DFT-PBEsol run on ZnS [P63/mmc, hexagonal] finished: density = 5.047 g/cm3, mean nearest-neighbour (NN) spacing = 2.521 Å, cell parameter a = 3.567 Å, cell length c = 5.818 Å, shortest Zn nearest-neighbor distance = 2.521 Å; vs lab value: ZnS (phase not stated): density 4.04 g/cm³